{"formula": "α-germanium monotelluride", "sg": "R3m", "xc": "PET-OMAD-S (machine-learned potential)", "compression modulus [GPa]": 40, "expt.": "bulk modulus = 49.9 GPa"}
{"formula": "aluminium niobate", "sg": "Pbcn", "xc": "r²SCAN+rVV10", "compression modulus [GPa]": 256}
{"formula": "BrCl5Cs2Pb2", "sg": "I4/mmm", "xc": "PET-OMAD-S+D3(BJ) (machine-learned potential)", "compression modulus [GPa]": 26}
{"formula": "CdMg2O4Zn", "sg": "P3m1", "xc": "PBE", "compression modulus [GPa]": 110}
{"formula": "GeNiRuSi", "sg": "P2_1", "xc": "PET-OMat-S (machine-learned potential)", "compression modulus [GPa]": 177}
{"formula": "AlGaP2", "sg": "P-4m2", "xc": "PBE", "compression modulus [GPa]": 81}
{"formula": "scandium aluminate", "sg": "R32", "xc": "PBE", "compression modulus [GPa]": 199, "expt.": "ScAlO3 (orthorhombic perovskite, Pnma): bulk modulus = 232 GPa (298 K)"}
{"formula": "CGe7", "sg": "P-43m", "xc": "LDA", "compression modulus [GPa]": 89}
{"formula": "ordered Si0.5Sn0.375Ge0.125", "sg": "Pm-3m", "xc": "PET-OMAD-S (machine-learned potential)", "compression modulus [GPa]": 73}
{"formula": "In4GaAlAs6", "sg": "Cm", "xc": "PET-OMAD-S (machine-learned potential)", "compression modulus [GPa]": 57}
{"formula": "Ba2H6LiNaPd2", "sg": "P-3m1", "xc": "PBEsol", "compression modulus [GPa]": 41}
{"formula": "HfO2S2Zr", "sg": "Cmmm", "xc": "SevenNet-0 (machine-learned potential)", "compression modulus [GPa]": 128}